First-principles data

| crystal | symmetry | case | functional | remark | result | experimental value |
|---|---|---|---|---|---|---|
| InAl3SbAs3 | #156 | under biaxial strain of +2% in the (0001) plane, other dimensions fixed | HSE06 | - | calculated min. direct gap 1.013 eV; strain energy 9.915 meV atom⁻¹; mean in-plane normal stress in the tension-positive convention 2.924 GPa | - |
| ScBiGa2O6 | #147 | cell parameters taken from YScGa2O6 | HSE06 | - | calculated min. direct gap 3.809 eV | - |
| hemusite (Cu6SnMoS8) | - | strained +3.6% in shear between [110] and [001] | GLLB-SC | - | calculated min. direct gap 1.629 eV | - |
| CsNaO2 | #15 | - | r2SCAN | doubtful | m_h* (harmonic average over directions) 2.859 m0 | - |
| Mg4PdAg2 | #166 | - | r²SCAN+SOC | - | near-Fermi-level density of states (DOS, window half-width ≈ 0.2 eV) 0.338 states/eV per atom | - |
| Sn4Ge5Si5 | #160 | biaxially strained by +2% in the (0001) plane | r2SCAN | - | mean atomic volume 25.9 A^3/atom | - |
| Ba3Zn2Ge2 | #71 | - | r2SCAN | - | softest optical mode frequency at q = 0 (negative if unstable) 47.25 cm⁻¹ | - |
| Ba2CdZnO2S2 | #156 | - | LDA | - | CBM effective mass 0.25 m0 | - |
| BiF3 | #194 | at 10 GPa | HSE06 | - | unit-cell edge length a 3.990 Å; lattice parameter c 7.021 Å; density 9.125 g/cm³; mean nearest-neighbour distance 2.307 Å; shortest Bi–X distance (X in the first shell) 2.304 Å; distance from bismuth to the furthest atom in its first coordination sphere 2.597 Å | BiF3 (cubic, Fm-3m) at ambient pressure: density 8.3 g/cm³ (298 K) |
| SrSnSe2 | Cm | - | r2SCAN | - | smallest separation between any tin atom and another atom 2.792 Å | - |
| 1T-NbTe2 | P-3m1 | -1.6% uniaxial strain along [11-20] | r2SCAN | - | calculated E_g 0.00 eV | unstrained NbTe2 (phase not stated): band gap 0 eV (metallic, no gap) |
| Ti2Co4InAl | #123 | - | PBEsol | - | mean atomic volume 12.7 A^3/atom | - |
| Mo3Al2 | #127 | - | r²SCAN+rVV10 | - | near-Fermi-level density of states (DOS, window half-width ≈ 0.2 eV) 0.740 states/eV per atom | - |
| Pd2Si | #194 | at 10 GPa | PBEsol | - | near-Fermi-level density of states (DOS, window half-width ≈ 0.2 eV) 0.415 states/eV per atom | - |
| HfVSi | P-62m | - | r²SCAN+rVV10 | - | net magnetic moment μ 0.40 Bohr magnetons per atom | - |
| C8H7BrO2Ru | P-1 | - | DD-RSH-CAM+SOC | - | calculated min. direct gap 5.719 eV | - |